Ge5SiN8 in I-4 (+2.4% biaxial strain in the (001) plane) was studied in PBEsol, where its electron effective mass m* equals 0.25 m0.

Within r2SCAN, Ta3NbN4O4 in Cm (+3% biaxial strain in the (001) plane, other dimensions held) is found to have an electron effective mass m* of 1.23 m0.

chalcopyrite ZnGeP2 in I-42d (-3% biaxial strain in the (001) plane) was studied in mBJ, where its electron effective mass m* equals 0.37 m0.

CdTiO3 in Imma was studied in PBEsol+U, where its electron effective mass m* equals 0.44 m0.

MgZnSSe in P3m1 was studied in PBE, where its electron effective mass m* equals 0.18 m0.

Within r2SCAN, W3SeO12 in Pmm2 is found to have an electron effective mass m* of 0.59 m0.

Within r2SCAN, Mg2ZrSnO6 in P4/mmm is found to have an electron effective mass m* of 0.31 m0.

Within PBEsol, AlBNP in P3m1 (-2% biaxial strain in the (0001) plane) is found to have an electron effective mass m* of 0.41 m0.

SnO2 in C2 (+1% biaxial strain in the (001) plane) was studied in PBEsol, where its electron effective mass m* equals 0.56 m0. Measurements on unstrained SnO2 (rutile, P42/mnm) find an electron mass of 0.24 m_e.

Within PBEsol, PbCdS2O6 in Pm (+1.5% biaxial strain in the (001) plane) is found to have an electron effective mass m* of 1.12 m0.

Zn2SnGeN4 in Pc (-1.5% biaxial strain in the (010) plane) was studied in GLLB-SC, where its electron effective mass m* equals 0.13 m0.

LiMg6InO8 in P4/mmm (on the lattice of LiMg6GaO8) was studied in mBJ, where its electron effective mass m* equals 0.53 m0.

Within r2SCAN, Ga3AlAs3Sb in Amm2 is found to have an electron effective mass m* of 0.10 m0.

Within LDA, CsH2PO4 in P2_1/m (+3.38% shear strain between [001] and [010]) is found to have an electron effective mass m* of 0.46 m0.

Within PBE, TiSiC2 in Cm (on the lattice of HfSiC2) is found to have an electron effective mass m* of 0.91 m0.

Within optB88-vdW, ZrSi2O6 in C222 (+2% uniaxial strain along [100]) is found to have an electron effective mass m* of 0.60 m0.

Ga3AlAs4 in P3m1 was studied in PBEsol, where its electron effective mass m* equals 0.05 m0.

Li2HfO3 in C2/c was studied in mBJ, where its electron effective mass m* equals 0.88 m0.

Within r2SCAN, Ba2TiSnO6 in P4/mmm (-2.4% biaxial strain in the (100) plane, other dimensions held) (remark: doubtful) is found to have an electron effective mass m* of 0.70 m0.

GaAl6BN8 in P-42m was studied in mBJ, where its electron effective mass m* equals 0.44 m0.

Al2AsSb in P-4m2 (+3% biaxial strain in the (001) plane, other dimensions held) was studied in PBEsol, where its electron effective mass m* equals 0.08 m0.

Within PBE, PdP2 in C2/c (+0.5% biaxial strain in the (001) plane) is found to have an electron effective mass m* of 0.23 m0.

Within LDA, Si2CGe in I-42d (-1% biaxial strain in the (001) plane) is found to have an electron effective mass m* of 0.23 m0.

Within revPBE+D3(BJ), InGa4P2As3 in R3m is found to have an electron effective mass m* of 0.05 m0.

NaAgF2 in P3m1 was studied in TPSS, where its electron effective mass m* equals 0.64 m0.

R-Nb2O5 was studied in PBE, where its electron effective mass m* equals 0.59 m0. In the lab, Nb2O5 (phase not stated) shows an electron mass of 3 m_e (density-of-states).

Within r2SCAN, Tl2LiBiCl6 in P4/mmm is found to have an electron effective mass m* of 0.21 m0.

Within SCAN, InAlN2 in P-6m2 (at 16 GPa) is found to have an electron effective mass m* of 0.19 m0.

Within r2SCAN, Y6TaNbO14 in C2/m (+1.5% biaxial strain in the (010) plane, other dimensions held) (remark: doubtful) is found to have an electron effective mass m* of 2.54 m0.

NaSbF6 in Fm-3m was studied in PBEsol, where its electron effective mass m* equals 0.91 m0.

Within mBJ, PbZnO2 in P4mm (+2.4% uniaxial strain along [110]) (remark: doubtful) is found to have an electron effective mass m* of 0.76 m0.

Within LDA, InBN2 in P3m1 is found to have an electron effective mass m* of 0.21 m0.